When a surface Hf atom (bonded to 5 O and F, and to Br of the adsorbate; 3.2 Å below the adsorbate-free surface's top heavy atom) beside reacted HBr (split into Br (on Hf) and H (on O)) on a-HfO2 with F coverage of 6.7 nm⁻² (adsorption density 0.84 nm⁻²) is calculated with r2SCAN+rVV10 (remark: one small patch, and a learned potential made the glass; the surface is metastable, as it has a lower form; other products may be lower), the shortest bond length Hf-O is 2.05 Å, the longest bond length Hf-O is 2.74 Å, the bond length Hf-F is 2.12 Å and the bond length Hf-Br (to the adsorbate) is 2.62 Å.